Simulation summary

A neutral Pb monovacancy (VPb) (site 1 of 3) in Pb<sub>5</sub>Sn<sub>3</sub>Te<sub>8</sub> (#65) (supercell size: 32 atoms) was studied in DFT (r2SCAN), where its mean outward NN displacement Δr around the defect equals -0.014 angstrom and its maximum change in position of a host atom equals 0.128 angstrom.

A neutral O monovacancy (VO) (next to 2 Ti) in Ba<sub>3</sub>Ti<sub>2</sub>MnO<sub>9</sub> (#164) (supercell size: 45 atoms) was studied in DFT (r2SCAN), where its mean outward NN displacement Δr around the defect equals 0.244 angstrom and its maximum change in position of a host atom equals 0.308 angstrom.

Within DFT (r2SCAN), a neutral Al vacancy (next to 4 Al, 4 Ir and 4 Pt) in IrPt2Al3 (I4/mmm) (24-atom cell) is found to have a mean outward NN displacement Δr around the defect of -0.016 angstrom and a maximum change in position of a host atom of 0.122 angstrom.

A neutral Ir-on-Mg antisite defect (IrMg) in MgIrRhAl (#216) (supercell size: 32 atoms) was studied in DFT (r2SCAN), where its mean outward NN displacement Δr around the defect equals -0.015 angstrom and its maximum change in position of a host atom equals 0.037 angstrom.

Within DFT (r2SCAN), a neutral Ti monovacancy (VTi) (site 3 of 3) in HfTi<sub>5</sub>N<sub>4</sub> (#2) (supercell size: 30 atoms) is found to have a mean outward NN displacement Δr around the defect of 0.092 angstrom and a maximum change in position of a host atom of 0.155 angstrom.

Within DFT (r2SCAN), a neutral Fe-on-Rh antisite defect (FeRh) in BaFeRhP<sub>2</sub> (#119) (supercell size: 25 atoms) is found to have a mean outward NN displacement Δr around the defect of -0.111 angstrom and a maximum change in position of a host atom of 0.114 angstrom.

A neutral Al-on-In antisite defect (AlIn) in In<sub>3</sub>GaAl<sub>2</sub>N<sub>6</sub> (#146) (supercell size: 24 atoms) was studied in hybrid DFT (HSE06), where its mean outward NN displacement Δr around the defect equals -0.197 angstrom and its maximum change in position of a host atom equals 0.212 angstrom.

Within DFT (r2SCAN), a neutral La monovacancy (VLa) in La<sub>2</sub>IrPt<sub>3</sub>Ga<sub>4</sub> (#115) (supercell size: 30 atoms) is found to have a mean outward NN displacement Δr around the defect of -0.024 angstrom and a maximum change in position of a host atom of 0.074 angstrom.